DFT results

We ran r²SCAN+rVV10 on a (111) slab of HgGeSe (P21/m, monoclinic) (remark: perhaps lowered by a distortion) and found that its surface energy is 0.4 J/m².
We ran r2SCAN meta-GGA on a (100) slab of Hf2ZrN4 (Pnma, orthorhombic) and found that its surface energy is 1.6 J/m².
We ran r2SCAN meta-GGA on a (102) slab of kappa-Al2O3 and found that its surface energy is 1.8 J/m². In the lab, Al2O3 (phase not stated) shows a mean surface energy of 0.9 J/m².
We ran r2SCAN meta-GGA on a (0001) slab of K6PbSe4 (P63mc, hexagonal) and found that its surface energy is 0.2 J/m².
We ran r2SCAN meta-GGA on a (100) slab of Bi4O4Se3 (Cm, monoclinic) (remark: may be polar) and found that its surface energy is 0.5 J/m².
When a (010) slab of Ti3ZnN (Cmcm, orthorhombic) is calculated with r²SCAN+rVV10, the surface energy is 2.2 J/m².
We ran r2SCAN meta-GGA on a (100) slab of Mn3SnH (Pm-3m, cubic) and found that its surface energy is 1.3 J/m².
We ran r2SCAN meta-GGA on a (100) slab of orthorhombic MgSiN2 (Pna21, orthorhombic) and found that its surface energy is 2.1 J/m².
We ran r2SCAN meta-GGA on the (211) surface of CuAl2-type Ta2Ni (I4/mcm) (no spin) and found that its surface energy is 2.8 J/m².
When a (11-22) slab of ZrAsH (P-6m2, hexagonal) is calculated with r2SCAN meta-GGA, the surface energy is 1.6 J/m².
We ran r2SCAN meta-GGA on the (110) surface of half-Heusler MgAuSn (F-43m) and found that its surface energy is 0.9 J/m².
We ran r2SCAN meta-GGA on a (120) slab of orthorhombic LaGaO3 and found that its surface energy is 1.3 J/m².
We ran r²SCAN+rVV10 on the (105) surface of V5GeB2 (I4/mcm) and found that its surface energy is 3.4 J/m².
When the (3-2-12) surface of Sr6CdSn(BO3)6 (R-3) is calculated with r2SCAN meta-GGA, the surface energy is 1.0 J/m².
When a (001) slab of MgSnAsP (I212121, orthorhombic) is calculated with r²SCAN+rVV10, the surface energy is 0.9 J/m².
When a (111) slab of Cu2CdGeTeS3 (Cm, monoclinic) is calculated with r²SCAN+rVV10, the surface energy is 0.6 J/m².
When a (010) slab of NbOsB (Pbam, orthorhombic) is calculated with r2SCAN meta-GGA, the surface energy is 3.4 J/m².
When the (10-11) surface of CaIn2P2 (P63/mmc) is calculated with r2SCAN meta-GGA (remark: may be polar), the surface energy is 0.8 J/m².
When a (0001) slab of Na2MnTeO6 (R3, rhombohedral) is calculated with r²SCAN+U, the surface energy is 0.4 J/m².
We ran r²SCAN+rVV10 on a (100) slab of Ba4O3 (Pm-3m, cubic) and found that its surface energy is 0.4 J/m².
We ran r²SCAN+rVV10 on a (111) slab of In4As3Se (I-42m, tetragonal) and found that its surface energy is 0.5 J/m².
We ran r2SCAN meta-GGA on the (032) surface of Cu2ZnSiS4 (Pc) (remark: may be polar) and found that its surface energy is 0.5 J/m².
When a (10-1) slab of Cs2(O2)Br (C2/m, monoclinic) is calculated with r²SCAN+rVV10, the surface energy is 0.2 J/m².
We ran r2SCAN meta-GGA on the (111) surface of Fe2MoAl (Fm-3m) and found that its surface energy is 2.6 J/m².
We ran r²SCAN+rVV10 on the (31-1) surface of Rh2In5 (C2/m) and found that its surface energy is 1.1 J/m².
When the (112) surface of Lu2WO6 (P212121) is calculated with r2SCAN meta-GGA, the surface energy is 1.1 J/m².
When a (110) slab of Hf2CuSi2 (P4/mbm, tetragonal) is calculated with r2SCAN meta-GGA, the surface energy is 1.9 J/m².
When the (310) surface of GdRuGa3 (Pm-3m) is calculated with r²SCAN+rVV10, the surface energy is 1.8 J/m².
We ran r2SCAN meta-GGA on the (101) surface of SrAg8Al4 (I4/mmm) and found that its surface energy is 1.0 J/m².
When a (210) slab of LaSbO4 (P21/c, monoclinic) is calculated with r2SCAN meta-GGA, the surface energy is 1.2 J/m².
When a (11-2) slab of Ni7PtGe8 (P-1, triclinic) (without spin polarization) is calculated with r2SCAN meta-GGA, the surface energy is 1.3 J/m².
When a (331) slab of Ti6Rh7Al16 (Fm-3m, cubic) is calculated with r2SCAN meta-GGA, the surface energy is 1.9 J/m².